First-principles data

When a shorted capacitor of polar (Pca21) Hf0.5Zr0.5O2 (001) between W(110) electrodes (8 cation planes thick, ordered alloy, bcc W strained to fit the film, abrupt single-domain model, polarization counted from cubic fluorite, with W in place of all the outermost cations and 1 O added for each outermost cation at its top interface, polarized toward the top interface, at the interface that the polarization points away from) is calculated with r2SCAN+rVV10 (remark: not checked against measurements), the area-normalised count of contacts from film hafnium to electrode tungsten is 15.1 per nm², the smallest interatomic separation between film-side Hf and electrode-side W is 2.94 Å and the mean contact distance between the film's hafnium and the electrode's tungsten atoms is 3.51 Å.